Simulation summary

reactant complex of the gas-phase ligand exchange Rh(EtCp)(CO)2 + AlCl3 → RhCl(CO)2 + Al(EtCp)Cl2, singlet by ωB97X-D3(BJ) -> Rh-C bond length (bond that breaks during the reaction) 2.19 angstrom, Rh–C Mayer BO (bond cleaved in the reaction) 1.97, Al-Cl bond length (bond that breaks during the reaction) 2.13 angstrom, Al–Cl Mayer BO (bond cleaved in the reaction) 1.09, Rh-Cl bond distance (bond that forms during the reaction) 3.70 angstrom, Mayer bond order for the rhodium–chlorine bond established in the course of the reaction 0.03
transition state of the gas-phase silylation Rh(EtCp)(cod) + SiH4 → Rh(SiH3)(cod) + EtCpH, singlet path, step 2 of 2; EtCpH: 1-ethylcyclopentadiene, cod: 1,5-cyclooctadiene by ωB97X-D3(BJ) -> Rh-C bond length (bond that breaks during the reaction) 2.26 angstrom, Rh–C Mayer BO (bond cleaved in the reaction) 0.96, H-Si bond length (bond that breaks during the reaction) 2.57 angstrom, H–Si Mayer BO (bond cleaved in the reaction) 0.04, Rh-Si bond distance (bond that forms during the reaction) 2.27 angstrom, Mayer bond order for the rhodium–silicon bond established in the course of the reaction 0.99